DFT results

Q: What does AM05 give for tetragonal Mn2AlSi [I4mm, No. 107]?
A: The density of states within about 0.2 eV of the Fermi energy is 0.585 states/eV per atom and the Fermi velocity averaged over the Fermi surface is 2.099 10⁵ m/s.

Task: estimate the BEEF-vdW result for monoclinic Sr3Ca3Ag4Zn2 [C2/m, No. 12] (remark: doubtful: it includes the strain energy of another functional's geometry).
Answer: formation energy per atom -0.27 eV per atom

Task: estimate the PBEsol result for orthorhombic CaSr3S4 [Cmmm, No. 65] (remark: without LO-TO splitting).
Answer: top zone-centre optical mode 259 cm^-1

Q: What does optB86b-vdW give for hexagonal YHAt2 [P6_3/mmc, No. 194] (remark: doubtful: it includes the strain energy of another functional's geometry)?
A: The formation energy per atom is -1.22 eV per atom.

Q: What does TASK give for LaSbS2F2 [Pmn21] (+2.25% biaxial strain in the (001) plane)?
A: The calculated bandgap energy is 2.57 eV.

Task: estimate the HSE06 result for orthorhombic Y2AgGe [Amm2, No. 38].
Answer: speed of sound (shear waves, polycrystal) 2.716 km/s and Θ_D (elastic) 309.8 K

Q: What does PBEsol give for orthorhombic In3GaAl2P6 [Pmm2, No. 25]?
A: The static dielectric constant is 12.6.

Task: estimate the r2SCAN result for trigonal CsYCdBr6 [P312, No. 149].
Answer: unit-cell edge length a 7.224 angstrom, lattice parameter c 8.182 angstrom, density ρ 3.654 g/cc and avg. NN distance r_NN 2.889 angstrom

Task: estimate the HSE06 result for delta-AuSn (-2.4% (0001) biaxial strain).
Answer: density of states within about 0.2 eV of the Fermi energy 0.335 states/eV per atom, Fermi velocity averaged over the Fermi surface 11.12 10⁵ m/s and mean in-plane stress (negative in compression) -4.076 GPa

Q: What does PBEsol give for rhombohedral Rb3YCl6 [R-3, No. 148]?
A: The formation energy per atom is -2.19 eV per atom.

Task: estimate the PBEsol result for monoclinic Mg4S2SeTe [Cm, No. 8].
Answer: bulk elastic modulus 47 GPa

Task: estimate the r2SCAN result for cubic Zr3TaC [Pm-3m, No. 221].
Answer: volume 18.9 Å³/atom